r2SCAN+D3(BJ) run on niobium diselenide (NbSe2) (space group No. 194), Zn incorporated on the Nb sublattice (ZnNb) (site 1 of 2), 1-in-12 replacement finished: substitutional energy = 2.59 eV
DFT (LDA) run on Sc2ZnO4 (space group R3m), F substituting for O (site 2 of 4), 1 in 16 (remark: doubtful: it includes the strain energy of another functional's geometry) finished: substitutional energy = 1.56 eV
DFT (r2SCAN) run on ZrTa3Ir4Si4 (space group Pm), Mn substituting for Ta (next to 6 Ir, 5 Si and 4 Ta), 1 in 6 finished: substitutional energy = 1.13 eV
BLYP run on Ba2CuPoO6 (space group Fm-3m), P substituting for Po, 1 in 4 (remark: doubtful: it includes the strain energy of another functional's geometry) finished: substitutional energy = -3.90 eV